Computed values

Within r2SCAN meta-GGA, an O atom (bonded to 5 Zn; 3.83 Å from the defect) at interstitial H (charge +1; as a hydroxyl; nearest metals Zn at 2.4 Å, Zn at 2.6 Å, Zn at 2.6 Å, Zn at 2.8 Å and Zn at 2.9 Å) in a-In-Zn-O (cation ratio In:Zn = 1:5) (remark: not checked against measurements; a learned potential made the glass; includes a lasting rearrangement of the glass; without the cell's charged background, about 0.2 eV higher per unit of positive charge; with the core hole its sign may differ) is found to have an initial-state O 1s core-level binding energy shift relative to the O average in the defect-free film of 0.03 eV and an initial-state chemical shift of the O 1s XPS binding energy from the same atom's defect-free value of -0.08 eV.
Within r2SCAN meta-GGA, an O atom (bonded to 3 In and 1 Ga; 2.18 Å from the defect) at an O vacancy (charge +2; the missing O was bonded to 3 In and 1 Ga; nearest metals In at 2.0 Å, In at 2.1 Å, Ga at 2.3 Å, In at 2.5 Å and Ga at 3.3 Å) in a-In-Ga-O (cation ratio In:Ga = 1:1) (remark: not checked against measurements; a learned potential made the glass; without the cell's charged background, about 0.2 eV higher per unit of positive charge; with the core hole its sign may differ) is found to have an initial-state O 1s core-level binding energy shift relative to the O average in the defect-free film of 0.31 eV and an initial-state chemical shift of the O 1s XPS binding energy from the same atom's defect-free value of 0.69 eV.
An O atom (bonded to 2 Ga and 1 Zn; 3.18 Å from the defect) at an O vacancy with one H 4.4 Å away (charge +1; as H on metal; the missing O was bonded to 2 Ga and 1 Zn; the metals nearest to the vacant site are Ga at 1.8 Å, Ga at 2.0 Å, Zn at 2.7 Å, Zn at 2.9 Å and Zn at 3.2 Å) in InGaZnO<sub>4</sub> quenched into the amorphous state at 3 K ps⁻¹ was studied in r2SCAN meta-GGA (remark: not checked against measurements; a learned potential made the glass; without the cell's charged background, about 0.2 eV higher per unit of positive charge; with the core hole its sign may differ), where its initial-state O 1s core-level binding energy shift relative to the O average in the defect-free film equals 0.00 eV and its initial-state chemical shift of the O 1s XPS binding energy from the same atom's defect-free value equals -0.02 eV.
An O atom (bonded to 2 Ga and 1 Zn; 3.05 Å from the defect) at an O vacancy (charge +2; the missing O was bonded to 2 Ga and 1 Zn; nearest metals Ga at 2.0 Å, Ga at 2.1 Å, Zn at 2.5 Å, Ga at 3.6 Å and Zn at 3.7 Å) in a-Ga-Zn-O (cation ratio Ga:Zn = 5:1) was studied in r2SCAN meta-GGA (remark: not checked against measurements; a learned potential made the glass; without the cell's charged background, about 0.2 eV higher per unit of positive charge; with the core hole its sign may differ), where its initial-state O 1s core-level binding energy shift relative to the O average in the defect-free film equals 0.30 eV and its initial-state chemical shift of the O 1s XPS binding energy from the same atom's defect-free value equals 0.40 eV.
Within r2SCAN meta-GGA, an O atom (bonded to 4 In; 3.01 Å from the defect) at an O vacancy with one H 3.3 Å away (charge -1; as H on metal; the missing O was bonded to 3 In; the metals nearest to the vacant site are In at 1.4 Å, In at 1.9 Å, In at 2.3 Å, In at 3.1 Å and In at 3.8 Å) in In<sub>2</sub>O<sub>3</sub> (amorphous) (remark: not checked against measurements; a learned potential made the glass; metals trap two of the electrons, and in HSE06 such forms are almost never as stable as charge +1; without the cell's charged background, about 0.2 eV higher per unit of positive charge; with the core hole its sign may differ) is found to have an initial-state O 1s core-level binding energy shift relative to the O average in the defect-free film of -0.35 eV and an initial-state chemical shift of the O 1s XPS binding energy from the same atom's defect-free value of 0.01 eV.
Within r2SCAN meta-GGA, an O atom (bonded to 2 In and 2 Zn; 3.81 Å from the defect) at interstitial H (charge +1; as a hydroxyl; nearest metals In at 2.4 Å, Zn at 2.6 Å, In at 2.6 Å, In at 2.9 Å and Ga at 3.0 Å) in a-InGaZnO (In:Ga:Zn = 3:1:1) (remark: not checked against measurements; a learned potential made the glass; without the cell's charged background, about 0.2 eV higher per unit of positive charge; with the core hole its sign may differ) is found to have an initial-state O 1s core-level binding energy shift relative to the O average in the defect-free film of 0.21 eV and an initial-state chemical shift of the O 1s XPS binding energy from the same atom's defect-free value of 0.14 eV.
An O atom (of a hydroxyl; neighbours Ga at 1.91 Å (which has 4 O), Zn at 2.06 Å (4 O), Zn at 2.15 Å (4 O); H at 0.980 Å; 0.98 Å from the defect) at interstitial H (charge -1; as a hydroxyl; nearest metals Ga at 2.4 Å, Zn at 2.4 Å, Zn at 2.5 Å, Zn at 2.6 Å and Zn at 2.7 Å) in a-Ga-Zn-O (cation ratio Ga:Zn = 1:2) was studied in r2SCAN meta-GGA (remark: not checked against measurements; a learned potential made the glass; metals trap two of the electrons, and in HSE06 such forms are almost never as stable as charge +1; without the cell's charged background, about 0.2 eV higher per unit of positive charge; with the core hole its sign may differ), where its initial-state O 1s core-level binding energy shift relative to the O average in the defect-free film equals 1.38 eV and its initial-state chemical shift of the O 1s XPS binding energy from the same atom's defect-free value equals 1.99 eV.
An O vacancy holding two H (charge +2) in a-In-Zn-O (cation ratio In:Zn = 5:1) was studied in r2SCAN meta-GGA (remark: not checked against measurements; a learned potential made the glass; without the cell's charged background, about 0.2 eV higher per unit of positive charge; with the core hole its sign may differ; some sites include a lasting rearrangement of the glass), where its ΔBE(O 1s) (initial state, with defect minus without for the same atoms, mean over non-OH O at r ≤ 4 Å from the defect, 7-site average) equals 0.16 eV, its initial-state O 1s binding energy shift (averaged over non-hydroxyl O within 4 Å of the defect, relative to the same atoms in the defect-free structure, minimum of 7 sites) equals 0.07 eV and its initial-state O 1s core-electron binding energy shift (ΔCEBE) from the same atoms in the defect-free host, averaged over non-hydroxyl O within 4 Å of the defect, maximum of 7 sites sampled equals 0.24 eV.
An O atom (bonded to 1 Ga and 2 Zn; to 1 Ga and 3 Zn without the defect; 3.37 Å from the defect) at an O vacancy (charge +2; the missing O was bonded to 4 Zn; nearest metals Zn at 2.0 Å, Zn at 2.2 Å, Zn at 2.6 Å, Zn at 2.9 Å and Zn at 3.3 Å) in a-Ga-Zn-O (cation ratio Ga:Zn = 1:5) was studied in r2SCAN meta-GGA (remark: not checked against measurements; a learned potential made the glass; without the cell's charged background, about 0.2 eV higher per unit of positive charge; with the core hole its sign may differ), where its initial-state O 1s core-level binding energy shift relative to the O average in the defect-free film equals 0.07 eV and its initial-state chemical shift of the O 1s XPS binding energy from the same atom's defect-free value equals 0.20 eV.
An O atom (bonded to 3 Ga; 3.05 Å from the defect) at an O vacancy (charge 0; the missing O was bonded to 3 Ga; nearest metals Ga at 1.7 Å, Ga at 2.2 Å, Ga at 2.2 Å, Ga at 3.4 Å and Ga at 3.5 Å) in a-In-Ga-O (cation ratio In:Ga = 1:5) was studied in r2SCAN meta-GGA (remark: not checked against measurements; a learned potential made the glass; includes a lasting rearrangement of the glass; with the core hole its sign may differ), where its initial-state O 1s core-level binding energy shift relative to the O average in the defect-free film equals -0.30 eV and its initial-state chemical shift of the O 1s XPS binding energy from the same atom's defect-free value equals -0.18 eV.
Within r2SCAN meta-GGA, an O atom (bonded to 1 In, 1 Ga and 1 Zn; 3.30 Å from the defect) at interstitial H (charge -1; as a hydroxyl; nearest metals Zn at 2.5 Å, Zn at 2.6 Å, Zn at 2.6 Å, Ga at 2.7 Å and In at 2.7 Å) in a-InGaZnO (In:Ga:Zn = 2:1:3) (remark: not checked against measurements; a learned potential made the glass; it may ionize in a larger cell; metals trap two of the electrons, and in HSE06 such forms are almost never as stable as charge +1; without the cell's charged background, about 0.2 eV higher per unit of positive charge; with the core hole its sign may differ) is found to have an initial-state O 1s core-level binding energy shift relative to the O average in the defect-free film of 0.10 eV and an initial-state chemical shift of the O 1s XPS binding energy from the same atom's defect-free value of 0.05 eV.
Within r2SCAN meta-GGA, an O atom (bonded to 4 In; 3.52 Å from the defect) at an O vacancy holding two H (charge +2; as one H on metal and a hydroxyl; the missing O was bonded to 2 In and 2 Zn; nearest metals Zn at 2.2 Å, In at 2.2 Å, Zn at 2.3 Å, In at 2.6 Å and In at 2.9 Å) in a-In-Zn-O (cation ratio In:Zn = 2:1) (remark: not checked against measurements; a learned potential made the glass; includes a lasting rearrangement of the glass; without the cell's charged background, about 0.2 eV higher per unit of positive charge; with the core hole its sign may differ) is found to have an initial-state O 1s core-level binding energy shift relative to the O average in the defect-free film of -0.28 eV and an initial-state chemical shift of the O 1s XPS binding energy from the same atom's defect-free value of -0.08 eV.
An O atom (bonded to 2 Ga and 1 Zn; 3.40 Å from the defect) at interstitial H (charge +1; as a hydroxyl; nearest metals Zn at 2.4 Å, In at 2.5 Å, Zn at 2.6 Å, Ga at 2.8 Å and Zn at 3.5 Å) in amorphous In-Ga-Zn oxide (In:Ga:Zn = 1:3:2) was studied in r2SCAN meta-GGA (remark: not checked against measurements; a learned potential made the glass; without the cell's charged background, about 0.2 eV higher per unit of positive charge; with the core hole its sign may differ), where its initial-state O 1s core-level binding energy shift relative to the O average in the defect-free film equals 0.32 eV and its initial-state chemical shift of the O 1s XPS binding energy from the same atom's defect-free value equals 0.07 eV.
An O atom (neighbours Zn at 1.91 Å (which has 4 O), Zn at 1.93 Å (4 O), In at 2.12 Å (4 O); 2.85 Å from the defect) at an O vacancy holding two H (charge 0; as two H on metals; the missing O was bonded to 2 In, 1 Ga and 1 Zn; nearest metals Zn at 2.1 Å, Ga at 2.1 Å, In at 2.2 Å, In at 2.3 Å and In at 3.4 Å) in amorphous In-Ga-Zn oxide (In:Ga:Zn = 5:1:3) was studied in r2SCAN meta-GGA (remark: not checked against measurements; a learned potential made the glass; with the core hole its sign may differ), where its initial-state O 1s core-level binding energy shift relative to the O average in the defect-free film equals -0.65 eV and its initial-state chemical shift of the O 1s XPS binding energy from the same atom's defect-free value equals -0.33 eV.
Within r2SCAN meta-GGA, an O atom (bonded to 2 In and 1 Ga; 3.76 Å from the defect) at interstitial H (charge +1; as a hydroxyl; nearest metals In at 2.5 Å, In at 2.5 Å, In at 2.6 Å, In at 3.1 Å and Ga at 3.3 Å) in a-InGaZnO (In:Ga:Zn = 3:2:1) (remark: not checked against measurements; a learned potential made the glass; without the cell's charged background, about 0.2 eV higher per unit of positive charge; with the core hole its sign may differ) is found to have an initial-state O 1s core-level binding energy shift relative to the O average in the defect-free film of -0.41 eV and an initial-state chemical shift of the O 1s XPS binding energy from the same atom's defect-free value of 0.14 eV.
Within r2SCAN meta-GGA, an O atom (bonded to 4 In; 2.83 Å from the defect) at an O vacancy (charge +2; the missing O was bonded to 2 In, 1 Ga and 1 Zn; nearest metals In at 2.3 Å, In at 2.6 Å, Zn at 2.7 Å, Ga at 2.7 Å and In at 3.4 Å) in a-InGaZnO (In:Ga:Zn = 2:3:1) (remark: not checked against measurements; a learned potential made the glass; without the cell's charged background, about 0.2 eV higher per unit of positive charge; with the core hole its sign may differ) is found to have an initial-state O 1s core-level binding energy shift relative to the O average in the defect-free film of 0.23 eV and an initial-state chemical shift of the O 1s XPS binding energy from the same atom's defect-free value of 0.08 eV.